RuCo₃Si₄ (R3), +1.8% [11̄00]/[0001] shear strain by GGA-PBEsol => net moment 0.10 μB/atom
Co₃Ag₂Cu (P3m1) by GGA-PBE => net moment 0.81 μB/atom
Hf₂ZrCr₂N₅ (R3m) by GGA-PBEsol => net moment 0.47 μB/atom
CdMnTe₂ (Cmmm), biaxial ε∥ = -2%, (100) plane by GGA-PBE => net moment 0.01 μB/atom
NiAs-type CrTe, biaxial ε∥ = +1%, (0001) plane by GGA-PBE (remark: not the ground state) => net moment 0.00 μB/atom; vs measured: unstrained CrTe (P63/mmc): saturation moment per atom 1.2 μB (extrapolated to 0 K)
Mn₂CO (P6̄m2) by MS2 => net moment 1.55 μB/atom
MnCoPd₃Ni₃ (P4̄m2) by SCAN => net moment 1.18 μB/atom
Mn₃Tl₂Te₆O₁₈ (P1̄) by PBE+U => net moment 0.17 μB/atom
CoZnVGe₂ (Pmma) by GGA-PBE => net moment 0.00 μB/atom
Y2CoMnO6 (P-6m2) by GGA-PBE => net moment 0.57 μB/atom
CrPSe₄, sheet, biaxial strain ε∥ = +3% by LDA => net moment 0.50 μB/atom
MnPtCoPd (P4mm) by r²SCAN (remark: not the ground state) => net moment 1.71 μB/atom